At the CCSD(T)//ωB97X-D3(BJ) level, dissociative electron capture by gaseous AlHFCl to give AlHCl⁻ and atomic fluorine (remark: not checked against measurements) shows a thermochemical threshold energy at 0 K of 5.16 eV.
At the PBE0-D3(BJ)//ωB97X-D3(BJ) level, the gas-phase dissociative ionization e⁻ + SiMe2(SH) → SiMe2 + SH⁺ + 2 e⁻ (remark: not checked against measurements) shows a thermochemical threshold energy at 0 K of 13.41 eV.
According to ωB97M-V//ωB97X-D3(BJ), the gas-phase dissociative electron attachment e⁻ + Rh(CO)(PF3) → Rh(CO) + PF3⁻ (remark: not checked against measurements) has a thermochemical threshold energy at 0 K of 1.69 eV.
According to PBE0-D3(BJ)//ωB97X-D3(BJ), the gas-phase dissociative electron attachment e⁻ + CF3CF=CHF → CF3CFCH⁻ + F (parent molecule: (Z)-1,2,3,3,3-pentafluoropropene) (remark: not checked against measurements) has a thermochemical threshold energy at 0 K of 3.04 eV.
According to ωB97M-V//ωB97X-D3(BJ), the gas-phase dissociative ionization e⁻ + InH(OMe) → In(OMe) + H⁺ + 2 e⁻ (remark: not checked against measurements) has a thermochemical threshold energy at 0 K of 14.34 eV.
At the ωB97M-V//ωB97X-D3(BJ) level, the gas-phase ion-pair formation e⁻ + SiF2(NMe2) → SiF2⁻ + NMe2⁺ + e⁻ (remark: not checked against measurements; a ground state's spin is unsure; the ion is taken intact, though it has a lower isomer) shows a thermochemical threshold energy at 0 K of 10.48 eV.
According to PBE0-D3(BJ)//ωB97X-D3(BJ), dissociative ionization of gaseous SF2Cl into SF2 + Cl⁺ + 2 e⁻ by electron impact (remark: not checked against measurements) has a thermochemical threshold energy at 0 K of 14.33 eV.
At the ωB97M-V//ωB97X-D3(BJ) level, the gas-phase dissociative electron attachment e⁻ + SiMe(NCO) → Si(NCO)⁻ + CH3 (remark: not checked against measurements) shows a thermochemical threshold energy at 0 K of 2.03 eV.
At the r2SCAN-D4//ωB97X-D3(BJ) level, the gas-phase dissociative ionization e⁻ + TaCl4(NHMe) → TaCl3(NHMe)⁺ + Cl + 2 e⁻ (remark: not checked against measurements) shows a thermochemical threshold energy at 0 K of 10.39 eV.
According to CCSD(T)//ωB97X-D3(BJ), the gas-phase dissociative electron attachment e⁻ + InMe2 → InMe + CH3⁻ (remark: not checked against measurements) has a thermochemical threshold energy at 0 K of 0.97 eV.
At the B2GP-PLYP-D3(BJ)//ωB97X-D3(BJ) level, the gas-phase ion-pair formation e⁻ + RhMe(CO)4 → Rh(CO)4⁺ + CH3⁻ + e⁻ (remark: not checked against measurements) shows a thermochemical threshold energy at 0 K of 8.90 eV.
According to B2GP-PLYP-D3(BJ)//ωB97X-D3(BJ), dissociative electron capture by gaseous CF3CF2CH3 to give CH3CFCF3⁻ and atomic fluorine (parent molecule: 1,1,1,2,2-pentafluoropropane) (remark: not checked against measurements) has a thermochemical threshold energy at 0 K of 3.77 eV.
At the PBE0-D3(BJ)//ωB97X-D3(BJ) level, the gas-phase dissociative ionization e⁻ + HfCp2Cl → HfCpCl + Cp⁺ + 2 e⁻ (remark: not checked against measurements; a ground state's spin is unsure) shows a thermochemical threshold energy at 0 K of 12.78 eV.
At the B2GP-PLYP-D3(BJ)//ωB97X-D3(BJ) level, the gas-phase dissociative ionization e⁻ + pyrrole → C4H4N (SMILES C1=C[N]C=C1) + H⁺ + 2 e⁻ (remark: this method's mean absolute error is over its lab check's limit) shows a thermochemical threshold energy at 0 K of 17.61 eV.
According to B2GP-PLYP-D3(BJ)//ωB97X-D3(BJ), dissociative electron capture by gaseous SbHBr2 to give SbBr2⁻ and atomic hydrogen (remark: not checked against measurements; a ground state's spin is unsure) has a thermochemical threshold energy at 0 K of 0.52 eV.
According to ωB97M-V//ωB97X-D3(BJ), the gas-phase ion-pair formation e⁻ + SiMe2(OEt)2 → SiMe(OEt)2⁺ + CH3⁻ + e⁻ (remark: not checked against measurements) has a thermochemical threshold energy at 0 K of 9.72 eV.
According to ωB97M-V//ωB97X-D3(BJ), the loss of F⁻ from ClO2F on gas-phase electron attachment to leave neutral ClO2 (remark: not checked against measurements) has a thermochemical threshold energy at 0 K of -1.21 eV.
According to PBE0-D3(BJ)//ωB97X-D3(BJ), the gas-phase dissociative ionization e⁻ + AlH2Et → AlHEt + H⁺ + 2 e⁻ (remark: not checked against measurements) has a thermochemical threshold energy at 0 K of 17.01 eV.
At the ωB97M-V//ωB97X-D3(BJ) level, the gas-phase ion-pair formation e⁻ + SeO2Br → SeOBr⁺ + O⁻ + e⁻ (remark: not checked against measurements) shows a thermochemical threshold energy at 0 K of 10.29 eV.
At the ωB97M-V//ωB97X-D3(BJ) level, the gas-phase dissociative electron attachment e⁻ + Ru(allyl) → Ru⁻ + allyl (remark: not checked against measurements; an atom's spin-orbit lowering may be too small) shows a thermochemical threshold energy at 0 K of 1.83 eV.
According to B2GP-PLYP-D3(BJ)//ωB97X-D3(BJ), the gas-phase dissociative ionization e⁻ + TiF2Cl2 → TiF2Cl + Cl⁺ + 2 e⁻ (remark: not checked against measurements) has a thermochemical threshold energy at 0 K of 16.88 eV.
According to PBE0-D3(BJ)//ωB97X-D3(BJ), the gas-phase dissociative ionization e⁻ + GaCl(NH2) → GaCl⁺ + NH2 + 2 e⁻ (remark: not checked against measurements) has a thermochemical threshold energy at 0 K of 11.18 eV.
According to B2GP-PLYP-D3(BJ)//ωB97X-D3(BJ), the gas-phase dissociative electron attachment e⁻ + HfCl2(OMe)2 → HfCl2(OMe) + OCH3⁻ (remark: not checked against measurements) has a thermochemical threshold energy at 0 K of 3.85 eV.
According to B2GP-PLYP-D3(BJ)//ωB97X-D3(BJ), the reaction AlF3(CO)(g) + e⁻ → AlF3⁻(g) + CO(g) (remark: not checked against measurements) has a thermochemical threshold energy at 0 K of -0.31 eV.
At the ωB97M-V//ωB97X-D3(BJ) level, the gas-phase dissociative electron attachment e⁻ + Co(acac)3 → Co(acac)2 + acac⁻ (acac: acetylacetonato) (remark: not checked against measurements) shows a thermochemical threshold energy at 0 K of -0.90 eV.
According to ωB97M-V//ωB97X-D3(BJ), the gas-phase dissociative ionization e⁻ + InMe2(OtBu) → InMe(OtBu)⁺ + CH3 + 2 e⁻ (remark: not checked against measurements) has a thermochemical threshold energy at 0 K of 8.97 eV.
At the B2GP-PLYP-D3(BJ)//ωB97X-D3(BJ) level, the gas-phase dissociative ionization e⁻ + Ru(dmbd)(CO)2 → Ru(CO)2 + dmbd⁺ + 2 e⁻ (dmbd: 2,3-dimethylbutadiene) (remark: not checked against measurements) shows a thermochemical threshold energy at 0 K of 11.37 eV.
According to B2GP-PLYP-D3(BJ)//ωB97X-D3(BJ), the reaction Fe(OH)2(g) + e⁻ → Fe(OH)⁻(g) + OH(g) (remark: not checked against measurements) has a thermochemical threshold energy at 0 K of 3.46 eV.
According to ωB97M-V//ωB97X-D3(BJ), the gas-phase dissociative electron attachment e⁻ + TaCl4(OiPr) → TaCl3(OiPr)⁻ + Cl (remark: not checked against measurements; far from the other functionals; spin-contaminated) has a thermochemical threshold energy at 0 K of 2.26 eV.
According to r2SCAN-D4//ωB97X-D3(BJ), the gas-phase dissociative ionization e⁻ + SiMe2(SiH3) → SiMe(SiH3) + CH3⁺ + 2 e⁻ (remark: not checked against measurements) has a thermochemical threshold energy at 0 K of 13.11 eV.
At the r2SCAN-D4//ωB97X-D3(BJ) level, the gas-phase dissociative electron attachment e⁻ + Hf(MeCp)(NMe2)2 → Hf(NMe2)2⁻ + MeCp (remark: not checked against measurements) shows a thermochemical threshold energy at 0 K of 4.06 eV.
According to r2SCAN-D4//ωB97X-D3(BJ), dissociative electron capture by gaseous WH2F2 to give WHF2⁻ and atomic hydrogen (remark: not checked against measurements; a ground state's spin is unsure) has a thermochemical threshold energy at 0 K of 1.96 eV.